{"formula": "monoclinic intermetallic MgSn2", "sg": "#12", "xc": "LDA", "electronic DOS in a window of about ±0.2 eV centered on the Fermi energy [states/eV per atom]": 0.484, "Fermi velocity averaged over the Fermi surface [10⁵ m/s]": 11.20}
{"formula": "rhombohedral intermetallic Rh2PtNiAl4", "sg": "#166", "xc": "LDA", "electronic DOS in a window of about ±0.2 eV centered on the Fermi energy [states/eV per atom]": 0.574}